Computed values

According to HSE06 on r2SCAN geometries, an O atom (bonded to 2 In and 1 Ga; to 3 In and 1 Ga without the defect; 3.39 Å from the defect) at interstitial H (charge +1; as a hydroxyl; nearest metals Ga at 2.5 Å, In at 2.7 Å, Zn at 3.0 Å, In at 3.2 Å and Ga at 3.6 Å) in a-InGaZnO₄ cooled at a rate of 270 × 10¹² K/s (remark: such values missed their lab check; a learned potential made the glass; the sign means little, as η is near 1) has a ¹⁷O QCC (C_Q) of -4.86 MHz.
At the RPBE on r2SCAN+rVV10 geometries level, tetragonal (P4mm) BaTiO₃(001) sandwiched between RuO₂-terminated SrRuO₃(001) electrodes under short-circuit conditions (17 cation planes thick, ending in BaO, cubic perovskite SrRuO3 strained to fit the film, abrupt single-domain model, with Sr in place of all the outermost cations at its top interface, at the top electrode) (remark: the same calculation in r2SCAN+rVV10 missed its lab check; sensitive to spin; a band edge may be pinned at the Fermi level; includes any change in the interface's bonding) shows a ΔφBn on switching P from pointing toward the electrode to pointing away from it of 0.74 eV.
At the CCSD(T)//ωB97X-D3(BJ) level, the protolytic elimination of H₂ from SiH₂Cl₂ + (CH₃)₂NNH₂ to form SiHCl₂NHN(CH₃)₂ in the gas phase shows a ΔH_rxn at 298 K of -68.0 kJ mol⁻¹.
At the ωB97M-V//ωB97X-D3(BJ) level, the vapor-phase conversion of Ni(CO)₃ into NiHI(CO)₃ via HI oxidative addition (remark: this method missed its lab check on transition metals' reaction enthalpies; the path may end in a higher isomer of the product) shows a ΔH_rxn at 298 K of -23.0 kJ mol⁻¹, a ΔrG(100 °C, 1 bar) of 31.1 kJ mol⁻¹, a ΔrG(200 °C, 1 bar) of 46.0 kJ mol⁻¹, a ΔrG(300 °C, 1 bar) of 61.0 kJ mol⁻¹ and a ΔrG(400 °C, 1 bar) of 75.9 kJ mol⁻¹.
According to HSE06 (partly with r2SCAN force constants) + T-matrix and Boltzmann transport, Zr replacing In in InP (net charge +1 per defect, number density 1 x 10^20/cm^3, scattering by free charge carriers excluded) (remark: the same calculation in r2SCAN missed its lab check on dopants that give free carriers; the defect's scattering is probably a little low) has a drop in κ_lat at room temperature of 54 % and an added lattice thermal resistivity Δ(1/κL) at room temperature of 16 m K/kW.
At the PBEsol on r2SCAN+rVV10 geometries level, rutile TiO₂–SnO₂ with (001) superlattice ordering (7 and 1 cation planes in turn, stress-free, space group Pmna, the ideal rutile cell's axes a ≤ b) (remark: not checked against measurements) shows an a-axis Born effective charge averaged over the Ti atoms of 6.09 e, a site-averaged b-axis Born effective charge of titanium of 6.09 e, an average Born effective charge of Ti along the c axis of 7.26 e, an a-axis Born effective charge averaged over the Sn atoms of 4.64 e, a site-averaged b-axis Born effective charge of tin of 4.64 e and an average Born effective charge of Sn along the c axis of 5.70 e.
According to RPBE//rev-vdW-DF2, the dissociation step H₂(a) → 2 H(a) over Mo(110) with an adlayer of 1.8 CH₂CHCH₂ per nm² (simulation cell of 1.12 nm² in the surface plane) (remark: not checked against measurements) has an energy of reaction with all species adsorbed separately of -1.09 eV.
At the r2SCAN+rVV10 level, AlCl₃ adsorbed on the clean Cu(110) surface (molecularly adsorbed at 0.93 per nm²) (remark: this method missed its lab check) shows an adsorption energy relative to ½ Al₂Cl₆ of -1.82 eV.
According to r2SCAN+rVV10 on r2SCAN geometries, an excess K atom dissolved in methylated organosilicate (SiCOH), one –CH3 per Si (total charge +1, EF halfway between the band edges, sample mean over cells with the metal at each cell's lowest-energy site) (remark: not checked against measurements; the glass is a bond-switching model) has a dissolution energy relative to bulk K of -1.62 eV and an E_sol (ref. free K atom) of -2.54 eV.
According to DFT (r2SCAN), an extra Ta atom in amorphous Ta75Si25 (relaxed from the largest voids, mean over sites) (remark: not checked against measurements; a learned potential made the glass) has a dissolution energy relative to bulk Ta of 1.50 eV.
At the transition-state theory on rev-vdW-DF2//r2SCAN+rVV10 level, the reaction [C7H5O]* + HfCp(NMe2)3 → NMe2* + [C7H5O]Hf(C5H5)(NMe2)2* (HfCp(NMe2)3 = (cyclopentadienyl)tris(dimethylamido)hafnium) at a full inhibitor layer of benzaldehyde (bound by benzaldehyde → C7H5O* + ½ H2; 2.0 per nm²) on bare W(110) (1.48 nm² cell, gas at 10 Pa) (remark: not checked against measurements; with estimated vibrations) shows a lg(k/s⁻¹) for the reaction starting from the adsorbed state, 250 °C of -7.9.
At the r2SCAN+rVV10 level, the band of the Hf-N stretch of N bonded to two C and Hf (mixed with the rock of CH3 bonded to N; one mode per cell) at the reacting site before the step O-Hf(C5H5)(NMe2)2* → O-HfH(C5H5)(NMe2)* + MeN=CH2 (earlier: HfCp(NMe2)3 binds at O-H and loses NMe2 as HNMe2) on (101)-oriented alpha-cristobalite SiO₂ with 4.9 Q3 Si-OH surface sites per nm² (lateral cell size 1.6 nm²) (remark: not checked against measurements) shows an infrared band strength per cell for out-of-plane polarisation of 0.1 km/mol.
At the hybrid DFT (HSE06) level, C replacing Si neighboring a missing N atom in beta-Si₃N₄ (space group P6₃/m, hexagonal) (lowest-energy structure taken separately for each charge) (remark: not checked against measurements) shows a ΔV_rel (q = +1, EF = EV) of -10.3 Å^3, a relaxation volume at charge +1, Fermi level at the bottom of the conduction band of -8.1 Å^3, a formation energy shift per percent of tensile biaxial (001) strain, q = +1, at EF = EV of 150 meV/%, a strain derivative of the defect formation energy for uniaxial stress along [100] (tensile strain positive), charge state +1, EF at the VBM, minimum over defect orientations of -45 meV/% and a maximum strain derivative of the defect formation energy over orientations, uniaxial tension along [100], charge state +1, Fermi level at the VBM of 185 meV/%.
At the HSE06 ΔSCF on r2SCAN+rVV10 geometries level, an Al atom (bonded to 3 N, and to Si of the surface) of intact adsorbed Al(NMe2)3 on pristine p(2×2)-reconstructed Si(100) with buckled dimers (at a coverage of 0.85/nm²) (remark: not checked against measurements) shows a core-level Al 2p3/2 binding-energy shift (relative to Al bonded to 3 N in gaseous Al(NMe2)3) of 0.36 eV.
According to r2SCAN on HSE06 geometries, a missing Ge atom neighboring a missing Si atom in zinc-blende SiGe (space group F4̄3m, cubic) (an ordered alloy, charge +1, spin 1/2, about Cs symmetry, nucleus: Si with 4 Ge at 2.40 to 2.41 Å, 3.92 Å from the atom with the most spin) (remark: the isotropic part lacks core polarization) has an isotropic ²⁹Si hyperfine parameter A_iso of -28.1 MHz and an anisotropic part b of the silicon-29 hyperfine interaction (where A∥ = a + 2b) of -4.10 MHz.
According to B2GP-PLYP-D3(BJ)//ωB97X-D3(BJ), dissociative ionization of gas-phase IrF₅ by electron impact to give IrF₄⁺ + F + 2e⁻ (remark: not checked against measurements; a ground state's spin is unsure) has a thermodynamic threshold (T = 0 K) of 13.83 eV.
According to HSE06 on r2SCAN+rVV10 geometries, an unsupported 8-cation-layer (101) slab cleaved from ferroelectric o-Hf₀.₅Zr₀.₅O₂ (Pca21) (polar axis c, Hf and Zr in alternate planes, with 1 × (O replaced by N on the positive face and H⁺ added on the negative face) per 37 Å² cell) (remark: this method missed its lab check; sensitive to the arrangement of H; the k-mesh can miss a band edge) has an ionization energy (IE) from the bulk VBM at the face with positive polarization charge of 7.14 eV and an ionization energy from the bulk VBM at the negative polar surface of 6.68 eV.
According to DD-r2SCAN, a missing As atom neighboring a H interstitial in CuAu-I ordered InGaAs₂ (ordered phase of the alloy, minimum-energy defect configuration at each q) (remark: not checked against measurements) has a ΔV_rel (q = +2, EF = EV) of 8.1 Å^3, a relaxation volume at charge +2, Fermi level at the bottom of the conduction band of 40.1 Å^3, a formation energy shift per percent of tensile biaxial (001) strain, q = +2, at EF = EV of -80 meV/%, a min ∂E_form/∂ε for uniaxial stress along tetragonal [100], tension positive, minimum taken over orientations, charge state q = +2, εF = VBM of -105 meV/% and a maximum strain derivative of the defect formation energy over orientations, uniaxial tension along [100] of the tetragonal cell, charge state +2, Fermi level at the VBM of 26 meV/%.
At the RPBE on rescaled r2SCAN geometries level, an unsupported (100) film with a thickness of 0.5 nm, made of cubic Ta (space group Im3̄m, cubic) (3-atomic-layer-thick film) shows a N(EF) of 0.874 states/(eV atom).
At the B3LYP-D4/C-PCM with no outer waters level, the aqueous [Bi(HO₂)₂(H₂O₂)(OH)] complex (distorted seesaw, singlet, ligand bound by 2 O and 1 OH, protonated at O ×3 and coordinated O; ligand, in any protonation state: peroxide) shows a maximum harmonic vibrational wavenumber of 3757 cm-1.
According to detailed balance with unit sticking on rev-vdW-DF2, (CH3)3CNH2 adsorbed on Si-terminated tetragonal WSi2(112) (remark: this method missed its lab check on binding energies) has a lg(k_des/s⁻¹) at T = 200 °C of 3.3, a lg(k_des/s⁻¹) at T = 300 °C of 5.7 and a lg(k_des/s⁻¹) at T = 400 °C of 7.3.
According to DFT (r2SCAN), polar orthorhombic (Pca21) Hf₀.₅Zr₀.₅O₂ with Ba on 3.12% of the cation sites and compensating vacancies on 1.56% of the O sites ((111) growth plane, 0% biaxial strain, disorder represented by a single quasi-random Zr₁₆Hf₁₅BaO₆₃ supercell) (remark: not checked against measurements) has an εr^S (static, mean) of 24.1, a through-thickness static dielectric constant at fixed strain of 24.1, a mean optical dielectric constant of 4.85, a static relative permittivity εr along the long axis a at constant strain of 21.1, a static dielectric constant along b at fixed strain of 25.4 and a clamped static relative permittivity along the polar axis c of 25.7.
According to transition-state theory on ωB97M-V//r2SCAN+rVV10, the reaction O-H* + Hf(NMe2)4 → O-Hf(NMe2)3* + HNMe2 (Hf(NMe2)4 = tetrakis(dimethylamido)hafnium) at a full inhibitor layer of trichloro(propyl)silane (bound by Si(nPr)Cl3 + H* → SiC3H7Cl2* + HCl; 2.5 per nm²), less one molecule per cell, on amorphous HfO₂ with 6.7 OH/nm² (10 Pa gas pressure, 1.19 nm² cell) (remark: not checked against measurements; a surface atom is drawn up, over an unknown barrier; from a constrained structure, not a true saddle; one patch of a glass that a learned potential made; the top may be a constrained point on the way into the layer; with estimated vibrations) has an Arrhenius activation energy referenced to the adsorbed state at 250 °C of 1.25 eV, a lg(k/s⁻¹) for the reaction starting from the adsorbed state, 250 °C of -2.2, a log10(k_rev/s⁻¹) at 250 °C of 1.8 and a log10 of the reaction probability at 250 °C of -11.6.
According to ωB97M-V//ωB97X-D3(BJ), dissociative electron attachment to gas-phase WO(NH₂) yielding O⁻ and W(NH₂) (remark: not checked against measurements; a ground state's spin is unsure) has a thermodynamic threshold (T = 0 K) of 5.72 eV.
At the DFT (LDA) level, wurtzite Zn₀.₆₇Mg₀.₃₃O:Ga with 12.5% cation-site substitution and 6.25% of cation sites vacant for charge compensation (stress-free, single Zn₂₃Mg₁₆Ga₆O₄₈ special quasirandom structure, collective polarization reversal through the hexagonal-BN-like intermediate) (remark: the same calculation in r2SCAN+rVV10 missed its lab check; real films switch at far lower fields) shows an intrinsic coercive field from max. dE/dP along the path, forward switching of 6.7 MV/cm and an Ec (intrinsic, max. path slope, backward) of 4.8 MV/cm.
According to r2SCAN on r2SCAN+rVV10 geometries, the reaction Hf-O + H2 → Hf-H + H-O of one molecule with one Hf-O bond in HfSiO₄ in non-crystalline form (one 1.94 Å bond screened for low saddle-point and product energies, nearest neighbours 7 O for the attacked Hf and 2 Hf for the leaving O, whose bond angle is 122°) (remark: barely checked against measurements; a learned potential made the glass; other bonds change too; probably about 0.2 eV too low, to judge by coupled cluster on molecules; the search is unsure in glasses with a metal; the attacked bond doesn't fully break) has an ETS (vs. free gas + empty glass) of 1.11 eV and an activation energy Ea from the lowest-energy pre-reaction state at the bond of 0.64 eV.
According to LAK on r2SCAN geometries, ZnO (space group P63mc) doped with 1.2×10²¹ cm⁻³ Y (2.78% of the Zn sublattice) (without spin-orbit coupling, periodic arrangement of neutral dopant atoms, undoped bulk r2SCAN cell dimensions) (remark: not checked against measurements) has a Fermi level position with respect to the conduction band edge (EF − Ec) of 1.158 eV.
At the hybrid DFT (HSE06) level, interstitial Cl in amorphous In-Ga oxide (In:Ga = 1:5) (Fermi level at the conduction band minimum, against ½Cl2) (remark: a learned potential made the glass; not checked against measurements) shows a formation energy spread (1σ) over sites at charge -1 of 0.39 eV.
At the DFT (r2SCAN) level, the B impurity at a coherent Rh(111)–Ru(0001) interface (lowest-energy interstitial site, 1 solute atom per 0.75 nm², 1:1 surface-cell match, 0° rotation, Ru strains of -0.6% and -0.6%) (remark: not checked against measurements; an idealized interface, with no sites tried inside the Ru) shows a segregation energy relative to an interstitial site in bulk Rh (negative = favorable segregation) of -0.07 eV.
At the ωB97M-V//ωB97X-D3(BJ) level, gaseous CuCp (name: (cyclopentadienyl)copper) (remark: not checked against measurements; a structure keeps a stray imaginary mode) shows an EA (adiabatic) of 0.72 eV and a VDE (anion) of 1.07 eV.
At the harmonic transition-state theory on rev-vdW-DF2 level, the reaction Al(C2H5)2(hfac)* → Al(C2H5)2* + hfac* on Al-terminated θ-CuAl2(001) (hfac: hexafluoroacetylacetonate) (remark: this method missed its lab check on barriers; the barrier may be too low, as DFT didn't follow the whole path; DFT didn't follow the whole path) shows a log₁₀ of the forward rate constant kf (s⁻¹) at 200 °C of 1.7, a log₁₀ of the forward rate constant kf (s⁻¹) at 300 °C of 3.8, a log₁₀ of the forward rate constant kf (s⁻¹) at 400 °C of 5.4 and a log10 of the reactive sticking coefficient at 300 °C of 0.0.
At the rev-vdW-DF2 level, CH₂NH/IrSi(011), Si-terminated, axes b < a < c (remark: this method missed its lab check) shows a ΔE_ads (negative for stable adsorption) of -1.70 eV and an E_form (ref. CH₄(g), NH₃(g), H₂(g)) of 0.71 eV.